Simulation summary

According to RPBE, a (10-10)-oriented wurtzite BP surface (11.1 Å film) has a computed bandgap of 0.65 eV. As measured, bulk BP (zinc blende, F-43m) has a band gap of 2.0 eV.
According to r²SCAN, Sb substituting for Sn in CdZnSnGeO6 [R3] (1 in 4) has a computed maximum gap around the Fermi energy of 2.028 eV and a computed energy gap between occupied and unoccupied states of 0.000 eV.